Computed values

Task: estimate the r2SCAN meta-GGA result for WPtAl (P4/nmm).
Answer: resistivity from phonons at 300 K (in the basal plane) 11.96 μΩ cm, resistivity from phonons at 300 K (along c) 33.63 μΩ cm, electron-phonon coupling constant λ 0.440 and electrons' mean free path at 300 K 10.46 nm